DFT results

Within hybrid DFT (HSE06), interstitial Na in O3-NaRhO2 (R-3m) (remark: further charges may be stable) is found to have a (+/0) CTL above the VBM of 2.35 eV and a (+/0) CTL below the CBM of 0.86 eV.

A Se vacancy defect (Vac(Se)) in MgCdSe₂ (P3m1) (on the 1a site, fractional coordinates 0, 0, 0.63) was studied in r2SCAN+rVV10 with HSE06 band edges, where its (2+/0) CTL above the VBM equals 1.03 eV and its (2+/0) CTL below the CBM equals 1.33 eV.